[r²SCAN] Ti4Pt2Zn5 [P2/m, #10]: states at Fermi level with spin-orbit coupling = 0.51 per eV per atom, cohesive energy with spin-orbit coupling = 3.75 eV/atom
[r²SCAN] Rh4AuAl5 [P4/mmm, #123]: states at Fermi level with spin-orbit coupling = 0.25 per eV per atom
[r²SCAN] Ti2VIr [P4_2/mmc, #131]: states at Fermi level with spin-orbit coupling = 0.79 per eV per atom, cohesive energy with spin-orbit coupling = 5.68 eV/atom
[r²SCAN] Fe2RhPt5 [Pbam]: states at Fermi level with spin-orbit coupling = 0.62 per eV per atom, cohesive energy with spin-orbit coupling = 5.29 eV/atom
[r²SCAN] Th6BSe3S2 [C2/m]: states at Fermi level with spin-orbit coupling = 0.67 per eV per atom
[r²SCAN] HfMn2Pt9 [P4/mmm, #123]: states at Fermi level with spin-orbit coupling = 0.74 per eV per atom, cohesive energy with spin-orbit coupling = 5.60 eV/atom
[r²SCAN] ScInSn [Cmcm]: states at Fermi level with spin-orbit coupling = 0.52 per eV per atom
[r²SCAN] CaAuSi [C2/m, #12]: states at Fermi level with spin-orbit coupling = 0.36 per eV per atom
[r²SCAN+rVV10] BaMo6Te3S3 [P-6, #174]: states at Fermi level with spin-orbit coupling = 0.012 per eV per atom
[r²SCAN+U] Ca3Mn2CmO8 [P4mm, #99]: states at Fermi level with spin-orbit coupling = 0.06 per eV per atom
[r²SCAN] Ni5Ir [P4/mmm]: states at Fermi level with spin-orbit coupling = 1.25 per eV per atom, cohesive energy with spin-orbit coupling = 4.82 eV/atom
[r²SCAN] RhPt3Sn [Cmcm, #63]: states at Fermi level with spin-orbit coupling = 0.82 per eV per atom
[r²SCAN] PtInSi [P4/nmm, #129]: states at Fermi level with spin-orbit coupling = 0.30 per eV per atom
[r²SCAN] La8Co2Pt3 [C2/m, #12]: states at Fermi level with spin-orbit coupling = 0.79 per eV per atom, cohesive energy with spin-orbit coupling = 4.80 eV/atom
[r²SCAN] Sc3Au2Zn [P-3m1, #164]: states at Fermi level with spin-orbit coupling = 0.60 per eV per atom
[r²SCAN] FeAgSn4 [I4/mcm]: states at Fermi level with spin-orbit coupling = 0.30 per eV per atom
[r²SCAN] Sr2ZnSn2 [C2/m, #12]: states at Fermi level with spin-orbit coupling = 0.10 per eV per atom
[r²SCAN] Y2Ag3AuAl4 [P-4m2, #115]: states at Fermi level with spin-orbit coupling = 0.45 per eV per atom
[r²SCAN] Li2PuPd2P2 [R-3m, #166]: states at Fermi level with spin-orbit coupling = 0.61 per eV per atom
[r²SCAN+rVV10] Dy5Bi3 [Pnma]: states at Fermi level with spin-orbit coupling = 0.69 per eV per atom
[r²SCAN] Ca2MgAuN [P4/mmm]: states at Fermi level with spin-orbit coupling = 0.34 per eV per atom
[r²SCAN] Zr6BBi2 [P-62m, #189]: states at Fermi level with spin-orbit coupling = 0.32 per eV per atom
[r²SCAN+U+rVV10] CsPbCo2Br8 [R-3, #148]: states at Fermi level with spin-orbit coupling = 0.60 per eV per atom
[r²SCAN] MgIn6Bi [C2/m, #12]: states at Fermi level with spin-orbit coupling = 0.40 per eV per atom